With rev-vdW-DF2, we obtain for a cluster of 4 Ag atoms on the bare GaAs(110) surface (lowest-lying isomer found, unreacted with the support) (remark: the same calculation in r2SCAN+rVV10 missed its lab check; the program warned about an electronic state; the flat form isn't level) an energy to detach one atom as an isolated adatom of 0.68 eV.